Simulation summary

compound & symmetry & system & theory & HSE06 conduction band offset relative to GaAs for the most stable surface [eV] & Ev(GaAs) − Ev (HSE06, lowest-energy facet) [eV] & lower of the HSE06 electron and hole injection barriers from GaAs [eV] \\
\hline
Be1 O4 W1 & I4̄ & (100) facet, against: GaAs & band alignment (HSE06, as a correction to r²SCAN+rVV10) & 0.22 & 4.60 & 0.22 \\